Computed values

With r²SCAN, we obtain for Sb substituting for Si at the ZrSi₂(010)/Si(001) interface (1.69·10¹⁴ at./cm²) (remark: an idealized interface; this method failed its lab check) a Schottky barrier height change for electrons relative to the clean interface of -0.04 eV.